- CaGa [Pnma]: r2SCAN meta-GGA DOS within ~0.2 eV of EF 0.570 states/eV per atom, Hill-averaged shear modulus GH 28.05 GPa, isotropic Young's modulus in the Voigt–Reuss–Hill (VRH) scheme 68.62 GPa, Poisson's ratio from the Hill-averaged bulk and shear moduli 0.223, longitudinal wave speed cL in a polycrystal 4.764 km s⁻¹, polycrystalline shear wave velocity 2.844 km s⁻¹
- monoclinic ordered Ge0.2Si0.8C [Cm]: r2SCAN meta-GGA hole conductivity effective mass (directional harmonic mean) 0.456 m0
- NiPd2Fe [P4/mmm]: MACE-MPA-0 (machine-learned potential) elastic constant C44 108.4 GPa, Poisson's ratio from the Hill-averaged bulk and shear moduli 0.301, longitudinal wave speed cL in a polycrystal 5.274 km s⁻¹, polycrystalline shear wave velocity 2.813 km s⁻¹, Debye temperature from elastic wave velocities 391.3 K
- orthorhombic CaCu2HfS4 (calcium copper hafnium sulfide) [I222], pressurized to 3 GPa: HSE06 hybrid DFT E_onset (α = 10 μm⁻¹) 2.549 eV, optical reflectivity at a wavelength of 589 nm 27.04 %, 589 nm refractive index 3.151, k (589 nm) 0.208, 193 nm refractive index 2.525, k (193 nm) 1.752
- orthorhombic SbGaO3 [Pnma]: r2SCAN meta-GGA theoretical density 6.943 g/cm^3, average nearest-neighbour interatomic distance 2.014 Å, unit-cell edge length a 5.697 Å, unit-cell parameter b 7.640 Å, cell parameter along the c axis 5.263 Å, average distance from the Ga site to its 6 nearest neighbors 2.038 Å
- TiCr2Co9 [P4/mmm]: HSE06 hybrid DFT V/N 10.3 A^3/atom
- monoclinic C12H32N2Se9 [C2]: optB88-vdW (remark: doubtful) average electron effective mass 3.78 m0
- hexagonal RbCaLuF6 (rubidium calcium lutetium fluoride) [P-6]: WC average electron effective mass 0.52 m0
- tetragonal Ti-Rh-Co-In compound TiRhCoIn [I-4m2]: HSE06 hybrid DFT DOS within ~0.4 eV of EF 0.274 states/eV per atom, max. atomic spin moment ms 1.760 Bohr magnetons
- Nb4Cu3 [P6/mmm]: HISS DOS within ~0.2 eV of EF 0.645 states/eV per atom, Hill-averaged shear modulus GH 69.79 GPa, isotropic Young's modulus in the Voigt–Reuss–Hill (VRH) scheme 185.1 GPa, elastic constant C11 267.5 GPa, elastic constant C12 160.8 GPa, elastic constant C13 98.20 GPa
- monoclinic CuI2 (copper iodide) [C2/m]: DFT-LDA V/N 28.8 A^3/atom
- CdHfN2 [I41/amd]: AM05 calculated E_gap 0.62 eV
- monoclinic B2SbAs [Cm]: WC V/N 16.0 A^3/atom
- orthorhombic Eu-Ni compound EuNi [Cmcm]: DFT (PBEsol) calculated E_gap 0.00 eV
- monoclinic PtPd2Y3Li3Si3 [Cm], chemically ordered, Cm: PET-OMAD-S (machine-learned potential) bulk modulus B0 101 GPa
- tetragonal TiRh4Zn2Ge (titanium rhodium zinc germanide) [P4/mmm], (001) plane strained biaxially by -2%: HSE06 hybrid DFT DOS within ~0.2 eV of EF 0.175 states/eV per atom, half-trace of the in-plane stress tensor (compression negative) -4.319 GPa